Computed values

monoclinic HfO2 (P21/c), Ni on Hf's site, net spin 2 μB at charge 0 and 1 μB at charge -1 by DFT-r2SCAN (remark: the spin is unsure; such energies were too low in their lab check) -> vertical emission energy for radiative electron capture at charge state 0 3.20 eV
indium gallium zinc oxide (InGaZnO₄) (P2/m), complex formed by the hydrogen interstitial and interstitial oxygen (Hᵢ–Oᵢ), ordered-cation model, N↑ − N↓ equivalent to 1 μB at q = +2 and 0 μB at q = +1, q = +1 not in its lowest-energy configuration but a metastable one by DD-r2SCAN (remark: the pair isn't bound at some charges; such values missed their lab check) -> vertical emission energy for radiative electron capture at charge state +2 1.39 eV, optical ionization energy (vertical) for hole detrapping from charge +2 2.70 eV
alpha-quartz silicon(IV) oxide (P3₂21), mercury substituting for silicon (Hg_{Si}), total magnetization (μB): 1 for q = -1, 0 for q = -2, metastable minimum for q = -2 by DD-r2SCAN (remark: such values missed their lab check) -> vertical emission energy for radiative electron capture at charge state -1 3.51 eV, Franck-Condon photoionization energy for electron release from charge -2 6.19 eV, vertical emission energy for radiative capture of a hole by the defect in charge state -2 4.39 eV, optical ionization energy (vertical) for hole detrapping from charge -1 7.07 eV
baddeleyite (zirconium(IV) oxide), calcium substituting for zirconium (Ca_{Zr}), net magnetization 1 μB (q = -1), 0 μB (q = -2) by DD-r2SCAN (remark: one charge is never the lowest (negative U); such values missed their lab check) -> vertical emission energy for radiative electron capture at charge state -1 3.30 eV